ordered SnSe0.75Te0.25, two-dimensional (2D) nanosheet, under an in-plane biaxial strain of +1.5% by DFT-PBEsol (remark: doubtful) → hole effective mass (harmonic mean over directions) 0.100 m_e
Cs2FeSe2 [Ibam] by DFT-PBEsol (remark: doubtful) → hole effective mass (harmonic mean over directions) 1.393 m_e